First-principles data

alpha-AlF3 (space group R-3c); r²SCAN; electronic permittivity by r2SCAN 1.93
intermetallic LiMg₂Bi₂ (space group C2/m); r2SCAN+rVV10; plasma frequency along a 0.85 eV; plasma frequency along b 7.33 eV; plasma frequency along c 0.82 eV; highest plasma frequency of any direction 7.33 eV
tuite (TCP), (0001) slab; r²SCAN; surface energy 0.75 J/m²
cobalt gallium germanide (Co₂GaGe₂) (space group P3̄m1); phonons alone in r2SCAN, at 300 K; mean free path of electrons at 300 K in r2SCAN, with any correction for spin-orbit coupling 14.3 nm; phonon-limited resistivity at 300 K 12.46 μΩ cm
barium calcium vanadium oxide (BaCaV₂O₇) (space group Pnma); HSE06; calculated band gap 4.84 eV
manganese iron oxide (MnFeO₃) (space group C2/m); r2SCAN+U; volume 11.3 Å³ per atom
Pd3P4S2 (space group Pbca), wavelength: 630, thickness: 500, diameter: 5, bias: 0, gap: HSE06, bands: semilocal; a photodiode's simulation (drift-diffusion, with HSE06's gap and AMSET on r2SCAN's bands); photodiode bandwidth 17.76 GHz; quantum efficiency at 630 nm 99 %; bandwidth-efficiency product 17.50 GHz; saturation current density 3927.8 A/cm²
cubic antiperovskite Na₃HSe; r²SCAN; volume 18.2 Å³ per atom
GeSi₂As (space group P3̄m1); r2SCAN+D4; density 3.82 g/cm³
LaAlN2 (space group Pbca); HSE06; volume 14.9 Å³ per atom
scandium zirconium molybdenum carbide (Sc₂ZrMo₂C₅) (space group R3m); PBEsol with the coupling to phonons; Sommerfeld coefficient γ 24.56 mJ/(mol K²)
intermetallic Au₂Be₃(0 1 0) (space group Cmcm); r²SCAN; surface energy 0.90 J/m²
GaAlGe2Si4Te2 (space group P3m1); r2SCAN+rVV10; density 4.12 g/cm³; energy above competing phases 16 meV/atom; cohesive energy 4.08 eV/atom
Zn2AuGaSe4 (space group I-42m), (001) surface; r²SCAN; surface energy 0.41 J/m²
Pd2CuZn2Al (space group P4/mmm); r²SCAN; density 8.87 g/cm³; energy above competing phases 7 meV/atom; cohesive energy 3.64 eV/atom; states at Fermi level 0.29 per eV per atom
sodium niobium oxide (NaNbO₂) (space group P6̄m2), temperature: 300; Boltzmann equation in PET-MAD, on a structure that the potential relaxed and DFT didn't; mean lattice thermal conductivity at 300 K by the Boltzmann equation in a learned potential 29.92 W/(m K); lattice thermal conductivity in its best direction at 300 K by the Boltzmann equation in a learned potential 39.67 W/(m K); lattice thermal conductivity in its worst direction at 300 K by the Boltzmann equation in a learned potential 10.42 W/(m K); ratio of the best direction's lattice thermal conductivity to the worst's at 300 K by the Boltzmann equation in a learned potential 3.81; mean lattice thermal conductivity with one isotope of each element at 300 K by the Boltzmann equation in a learned potential 29.93 W/(m K); mean width of the phonons, as a share of their frequency, at 300 K by the Boltzmann equation in a learned potential 1.05 %
intermetallic NaAlSn₅ (space group P1), temperature: 900, bands: hse06, carriers: holes, doping: 19; r2SCAN's bands fitted to HSE06's (with spin-orbit coupling); band gap of the bands used, in HSE06 with spin-orbit coupling 0.76 eV
TaBP2O9 (space group I-4c2), (111) surface; r²SCAN (remark: may be polar); surface energy 1.54 J/m²
lead lanthanum titanium oxide (Pb₄La₄Ti₇O₂₄) (space group R3); r2SCANh; magnetic moment 0.00 μB per atom
intermetallic Co₇Ni₈Ga (space group P4/mmm); PBEsol; mean spin polarisation of a current that phonons alone scatter 81 %; largest spin polarisation along any direction of a current that phonons alone scatter 87 %; size of the mean spin polarisation of a current that phonons alone scatter 81 %; phonon-limited resistivity at 300 K along the best direction 4.88 μΩ cm
EuTa2WS6 (space group P6322), temperature: 300; Boltzmann equation in PET-OMat, on a structure that the potential relaxed and DFT didn't; share of the lattice thermal conductivity that is tunnelling between modes at 300 K by the Boltzmann equation in a learned potential 1.32 %; share of the heat-carrying phonons' scattering that is by four-phonon collisions at 300 K by the Boltzmann equation in a learned potential 9.1 %; free path beyond which half of the heat is carried at 300 K by the Boltzmann equation in a learned potential 43.2 nm; lattice thermal conductivity along a at 300 K by the Boltzmann equation in a learned potential 8.73 W/(m K); lattice thermal conductivity along b at 300 K by the Boltzmann equation in a learned potential 8.73 W/(m K); lattice thermal conductivity along c at 300 K by the Boltzmann equation in a learned potential 2.19 W/(m K)
K₃Na₂LiAsP₁₇ (space group P1); HSE06; volume 26.4 Å³ per atom
Au₃AsS₃ (space group P3̄m1); AMSET without the carriers' screening of phonons (r2SCAN's bands fitted to HSE06's, with spin-orbit coupling); mobility of electrons at 600 K by AMSET 120 cm²/(V s); peak power factor with electrons at 600 K by AMSET 11.5 μW/(cm K²); Seebeck coefficient with 10¹⁹ electrons per cm³ at 600 K by AMSET -294 μV/K; peak figure of merit with electrons at 600 K for an assumed lattice 0.52; mobility of electrons at 600 K by AMSET along the second-best axis 153 cm²/(V s); rate at which polar phonons scatter electrons in the pure crystal at 600 K 36.6 per ps
Nb₄SiC₃ MAX phase, spin-orbit: if heavy; r2SCAN with the coupling to phonons; Sommerfeld coefficient γ in r2SCAN, with any correction for spin-orbit coupling 14.46 mJ/(mol K²)
intermetallic LaPd₂Hg₃(112̄0) (space group P6/mmm); r²SCAN; surface energy 0.60 J/m²
yttrium zirconium nitride (YZrN₂) (space group P6₃/mmc); r2SCAN+rVV10; magnetic moment 0.00 μB per atom
Ru2HfSi (space group Fm-3m), (210) surface; r²SCAN; surface energy 2.72 J/m²
tungsten rhenium boride (WReB) (space group Ima2); r²SCAN; density 17.77 g/cm³; energy above competing phases 29 meV/atom; cohesive energy 7.50 eV/atom; states at Fermi level 0.48 per eV per atom
Mg₄P₆N₁₂Te (space group I4̄3m); HSE06; calculated band gap 6.09 eV
nickel titanium telluride (NiTiTe₂) (space group P3̄m1); r²SCAN; largest atomic moment 0.77 μB; magnetisation 0.00 T; size of the spin polarisation at Fermi level 64 %
BeAl₂GeO₆ (space group Pnma); r²SCAN; formation energy -2.80 eV per atom
ruthenium iridium beryllium silicide (RuIr₃BeSi₂) (space group Pnma); r²SCAN; volume 12.5 Å³ per atom